DFT results

[PBEsol] Ba3 Br1 Ga1 Te4 (space group I4/mcm): elastic shear modulus = 19 GPa, tensile modulus = 47 GPa
[r²SCAN+rVV10] C12 Ge1 Si11 (space group P31m): elastic shear modulus = 197 GPa, tensile modulus = 459 GPa
[r2SCAN] B1 Ca1 N1 Ni1 (space group P4/nmm): elastic shear modulus = 80 GPa, tensile modulus = 202 GPa
[r2SCAN] Al2 C1 S1 (space group Pmc2₁): elastic shear modulus = 72 GPa, tensile modulus = 180 GPa
[r2SCAN] MgAlVO4 (space group P4122): elastic shear modulus = 90 GPa, tensile modulus = 234 GPa
[r²SCAN+D4] Ga1 Se1 Si1 (space group P6₃mc): elastic shear modulus = 24 GPa, tensile modulus = 59 GPa
[r2SCAN] Au14 Ba13 Sb14 (space group P3̄): elastic shear modulus = 26 GPa, tensile modulus = 67 GPa
[r²SCAN+U] Cr1 Nb16 Ni7 O48 (space group C2): elastic shear modulus = 75 GPa, tensile modulus = 194 GPa
[r²SCAN+rVV10] Sb1 Sc3 Te3 (space group P2/m): elastic shear modulus = 32 GPa, tensile modulus = 77 GPa
[r2SCAN] Ni3 Te4 (space group P3̄m1): elastic shear modulus = 23 GPa, tensile modulus = 60 GPa
[r²SCAN+rVV10] Ag2In2SeS3 (space group C2): elastic shear modulus = 13 GPa, tensile modulus = 36 GPa
[r²SCAN+rVV10] Cs1 Pa1 S3 (space group Pm3̄m): elastic shear modulus = 37 GPa, tensile modulus = 94 GPa
[r2SCAN] Ag3NbS4 (space group P-43m): elastic shear modulus = 11 GPa, tensile modulus = 30 GPa
[r2SCAN] Ge19 Sr4 Zn4 (space group I4̄3m): elastic shear modulus = 39 GPa, tensile modulus = 97 GPa
[r2SCAN] La2ThScNi4 (space group P21/m): elastic shear modulus = 18 GPa, tensile modulus = 49 GPa
[r²SCAN+rVV10] CsTh2As2P (space group P-3m1): elastic shear modulus = 28 GPa, tensile modulus = 71 GPa
[r²SCAN+rVV10] Be4 Mg1 Te5 (space group Cmc2₁): elastic shear modulus = 32 GPa, tensile modulus = 80 GPa
[r2SCAN] ordered Cs₀.₅Rb₀.₅BaHfTaO₆ (space group Amm2): elastic shear modulus = 51 GPa, tensile modulus = 131 GPa
[r²SCAN+U] Co1 O3 Rh1 (space group R3c): elastic shear modulus = 83 GPa, tensile modulus = 218 GPa
[r2SCAN] As4 Co2 Fe3 (space group P4₂/m): elastic shear modulus = 38 GPa, tensile modulus = 101 GPa
[r2SCAN] La3BSb (space group Pm-3m): elastic shear modulus = 29 GPa, tensile modulus = 72 GPa
[r2SCAN] Ni1 Pt2 (space group P3̄m1): elastic shear modulus = 86 GPa, tensile modulus = 228 GPa
[r²SCAN+rVV10] Cd3 Cs2 S4 (space group Ibam): elastic shear modulus = 14 GPa, tensile modulus = 35 GPa
[r2SCAN] Co4Sc3Cr2V3O16 (space group P1): elastic shear modulus = 66 GPa, tensile modulus = 177 GPa